Calculations on potassium lead manganese bromide (K2PbMnBr6) [R-3] with r²SCAN+U+rVV10 shifted to the HSE06 gap yield a long-wavelength index of refraction of 1.93, a high-frequency dielectric constant of 3.73, an index of refraction at 589 nm of 2.00, a Δn(λ → ∞) of 0.042, a 589 nm birefringence of 0.047 and a ν_d of 17.